Calculated properties

crystal	symmetry	system	method	result
Ag$_2$CuSn intermetallic	Pm, monoclinic	-	r2SCAN+D3(BJ)	density of states within about 0.2 eV of the Fermi energy 0.250 states/eV per atom
Pt$_3$NiGeSi$_3$	Pm, monoclinic	+0.75% shear, axes [001] and [010]	PBE	density of states within about 0.2 eV of the Fermi energy 0.281 states/eV per atom
BiO$_2$ (bismuth oxide)	P4$_2$/mnm, tetragonal	pressure: 8 GPa	r²SCAN	density of states within about 0.2 eV of the Fermi energy 0.334 states/eV per atom
TiSe$_2$ (titanium selenide)	-	ultrathin sheet, under an in-plane biaxial strain of -1.2%	PW91	density of states within about 0.2 eV of the Fermi energy 0.300 states/eV per atom; energy difference ΔE with respect to the unstrained lattice 3.484 meV atom⁻¹; avg. in-plane σ$_{2D}$ (tension > 0) -0.947 N/m
TiNbNi$_4$Al$_2$ intermetallic	R$\bar{3}$m, rhombohedral	in the TiNbRu$_4$Al$_2$ lattice	PBE	density of states within about 0.2 eV of the Fermi energy 0.906 states/eV per atom
Cr3Nb2N5	R-3m	at 3 GPa	PBE	density of states within about 0.2 eV of the Fermi energy 0.399 states/eV per atom; spin polarisation in the vicinity of the Fermi level -9.80 %; largest local spin magnetic moment μ$_{spin}$ 2.331 μB
Pd$_4$GeSi$_3$	Pm, monoclinic	-	PBE	density of states within about 0.2 eV of the Fermi energy 0.297 states/eV per atom
HfTi3N4	R-3m	-	SCAN	density of states within about 0.2 eV of the Fermi energy 0.372 states/eV per atom
Sc	R$\bar{3}$m, rhombohedral	-1% (0001) biaxial strain	PBEsol	density of states within about 0.2 eV of the Fermi energy 1.827 states/eV per atom; mean carrier speed at the Fermi energy 2.055 10⁵ m/s; energy difference ΔE with respect to the unstrained lattice 1.917 meV atom⁻¹; average in-plane stress (tensile positive) -1.224 GPa
WGe2	I4/mmm	+1% biaxial strain in the (100) plane, other dimensions held	PBE+SOC	density of states within about 0.2 eV of the Fermi energy 0.294 states/eV per atom; mean carrier speed at the Fermi energy 4.541 10⁵ m/s
NiCuAl$_2$ intermetallic	P3m1, trigonal	-	LDA	density of states within about 0.2 eV of the Fermi energy 0.423 states/eV per atom; mean carrier speed at the Fermi energy 5.549 10⁵ m/s
ZrMoN$_2$ (zirconium molybdenum nitride)	R$\bar{3}$m, rhombohedral	+1.5% (10$\bar{1}$0) biaxial strain	PBE	density of states within about 0.2 eV of the Fermi energy 0.550 states/eV per atom; mean carrier speed at the Fermi energy 4.704 10⁵ m/s; average in-plane stress (tensile positive) 5.326 GPa
MoTaN2	P-6m2	-	SCAN	density of states within about 0.2 eV of the Fermi energy 0.533 states/eV per atom; mean carrier speed at the Fermi energy 3.594 10⁵ m/s
InGaNSb	Pm	-	PBE	density of states within about 0.2 eV of the Fermi energy 0.208 states/eV per atom
La$_2$NiVO$_6$ (lanthanum nickel vanadium oxide)	P4/mmm, tetragonal	-	PBE	density of states within about 0.2 eV of the Fermi energy 0.349 states/eV per atom; spin polarisation in the vicinity of the Fermi level 52.68 %; largest local spin magnetic moment μ$_{spin}$ 1.134 μB
MnCoNi$_6$ intermetallic	P4/mmm, tetragonal	biaxially strained by +1.6% in the (001) plane, cell otherwise fixed	PBE	density of states within about 0.2 eV of the Fermi energy 1.150 states/eV per atom; spin polarisation in the vicinity of the Fermi level -63.93 %; largest local spin magnetic moment μ$_{spin}$ 3.249 μB